interstitial O defect in the near-interface region of an amorphous Al₂O₃/bixbyite In₂O₃(001) stack, 0.0 Å into the amorphous Al2O3 from interface 2, bonded to 2 Al + 1 O at charge +2, bonded to 4 In at charge -2 by TASK (remark: one site in one model; a metastable level in HSE06; the defect moves or rebonds away from this site; its depth differs with its charge; the same calculation in HSE06 missed its lab check) => -1/-2 thermodynamic transition level with respect to the VBM of bixbyite In₂O₃ 1.27 eV